Calculated properties

compound, space group, system, functional, "single-atom (Einstein) wavenumber (stiffest axis, with all other atoms held) [cm-1]"
4H-silicon carbide, "P63mc, No. 186", "scandium–chlorine complex (Sc_Si–Cl_C), 4H polytype, charge -2, C1 symmetry, atom: the defect's Cl, with 3 Si and 1 Sc as neighbours", RPBE at r²SCAN's lattice, 353